DFT results

DFT-LDA gives AlZnCuIr (I-4m2, No. 119) a ΔEf of -0.39 eV atom⁻¹.